{"formula": "CuSb2", "sg": "Fm-3m", "case": "(100) face", "xc": "r2SCAN+rVV10", "surface energy per unit area [J/m²]": 0.48}
{"formula": "AgAs2", "sg": "P21/c", "case": "temperature: 600, carriers: electrons, doping: 19", "xc": "r2SCAN's bands with HSE06's correction to the gap (with spin-orbit coupling)", "theoretical SOC-corrected band gap [eV]": 0.94}